crystal, symmetry, functional, result
AgCuSe4, "P2/c, no. 13", DFT (r2SCAN), closest Cu–Se contact distance 2.37 angstrom; closest Ag–Se contact distance 2.62 angstrom
C2H8AgN2O4Re, "P-1, no. 2", r2SCAN+rVV10, closest N–H contact distance 1.02 angstrom; closest C–H contact distance 1.09 angstrom; closest Re–O contact distance 1.72 angstrom; closest Ag–N contact distance 2.13 angstrom
CaIrB, "Cmce, no. 64", DFT (r2SCAN), closest Ir–B contact distance 2.03 angstrom; closest Ca–B contact distance 3.03 angstrom
Na2PdTeO6, P-31c, DFT (r2SCAN), closest Te–O contact distance 1.95 angstrom; closest Pd–O contact distance 2.00 angstrom; closest Na–O contact distance 2.27 angstrom
Ti2Pd5Pt, "Pbam, no. 55", DFT (r2SCAN), closest Ti–Pt contact distance 2.73 angstrom; minimum Pd–Pd interatomic distance 2.75 angstrom
La2Ni15Al2, "R-3m, no. 166", DFT (r2SCAN), minimum Ni–Ni interatomic distance 2.39 angstrom; minimum Al–Al interatomic distance 2.52 angstrom; closest La–Ni contact distance 3.00 angstrom
TiVRhAl, "F-43m, no. 216", DFT (r2SCAN), closest Ti–Rh contact distance 2.66 angstrom; closest Ti–V contact distance 2.66 angstrom; closest V–Al contact distance 2.66 angstrom
ZnTi(BO3)2, "P21/c, no. 14", DFT (r2SCAN), closest B–O contact distance 1.36 angstrom; closest Ti–O contact distance 1.95 angstrom; closest Zn–O contact distance 2.07 angstrom
Cu6OF11, "P1, no. 1", DFT (r2SCAN), closest Cu–O contact distance 1.83 angstrom; closest Cu–F contact distance 1.89 angstrom
NaH4F5, "I41/a, no. 88", DFT (r2SCAN), closest H–F contact distance 0.97 angstrom; closest Na–F contact distance 2.43 angstrom
Sc2IrGa2, "P4/mbm, no. 127", DFT (r2SCAN), minimum Ga–Ga interatomic distance 2.48 angstrom; closest Ir–Ga contact distance 2.61 angstrom; closest Sc–Ga contact distance 2.67 angstrom
Ca2ScAg3, "P4/mmm, no. 123", DFT (r2SCAN), closest Sc–Ag contact distance 2.94 angstrom; closest Ca–Ag contact distance 3.18 angstrom